hydroxyl-covered β-Ga2O3(010) slab with 5.8 terminal and 5.8 bridging OH per nm² of surface, surface O atom (bonded to 2 Ga, and to Zn of the adsorbate; 1.8 Å below the adsorbate-free surface's top heavy atom; one of 2 alike) beside the adsorbed product of the step O-H* + O-ZnEt* → (O)2Zn* + C2H6 (earlier: ZnEt2 binds at O-H and loses Et as C2H6), coverage 0.73 × 10¹⁴ cm⁻² / r2SCAN+rVV10 (remark: the product may have lower forms) / O-Ga bond length (min) 1.82 Å / longest O–Ga bond length 1.88 Å / surface–adsorbate O–Zn bond length 1.98 Å
amorphous InGaZnO4 with 6.9 OH groups/nm², surface O atom (bonded to 2 Ga; 1.0 Å below the adsorbate-free surface's top heavy atom) beside the adsorbed product of the step O-H* + O-Ta(NMe2)4* → (O)2Ta(NMe2)3* + HNMe2 (earlier: Ta(NMe2)5 binds at O-H and loses NMe2 as HNMe2), coverage 0.86 × 10¹⁴ cm⁻² / r2SCAN+rVV10 (remark: one small patch, and a learned potential made the glass; the surface is metastable, as it has a lower form; the product may have lower forms) / O-Ga bond length (min) 1.77 Å / longest O–Ga bond length 1.82 Å